DFT results

Crystal & Case & Functional & Remark & Separation energy per unit area at the weakest plane [J m⁻²] \\
\hline
L10 TiAl(101) / 7.2 O atoms per nm² / L10 TiAl(101) junction & listed from the bottom up, close-packed rows parallel, the two leads aligned & r²SCAN & this method missed its lab check; an idealized interface & 1.99 \\